Simulation summary

Al2Cu2S2TeSe (Cm) | HSE | calculated minimum direct band gap: 1.022 eV
trigonal ZnMgSe2 (P3m1) | r²SCAN | calculated minimum direct band gap: 2.245 eV